At the PBE+D3(BJ) level, ZrSeTe (P3m1) shows a volumetric mass density of 6.230 g/cc, a mean distance to the closest neighbouring atom of 2.750 angstrom, a cell length a of 3.800 angstrom, a cell parameter along the c axis of 6.346 angstrom and a Zr-site bond length averaged over the 6 nearest neighbours of 2.789 angstrom.
According to DFT (PBEsol), Mo2Ir2NiSi4 (P3m1) has a volumetric mass density of 9.070 g/cc, a mean distance to the closest neighbouring atom of 2.389 angstrom, a cell length a of 3.887 angstrom, a cell parameter along the c axis of 10.46 angstrom and an Ir-site bond length averaged over the 8 nearest neighbours of 2.485 angstrom.